Computed values

| crystal | case | theory | distance from H to Si (the nearest Si) [Å] | stretching force constant between H and Si (the nearest Si) [eV/Å²] | distance from H to Si (the 2nd to 4th nearest Si) [Å] | stretching force constant between H and Si (the 2nd to 4th nearest Si) [eV/Å²] | distance from H to C (the 6 nearest C) [Å] | stretching force constant between H and C (the 6 nearest C) [eV/Å²] |
|---|---|---|---|---|---|---|---|---|
| 4H-carborundum | interstitial H, 4H phase, in the -1 charge state | DFT-PBEsol | 1.79 | 0.6 | 1.82 | 0.2 | 2.23 | 3.0 |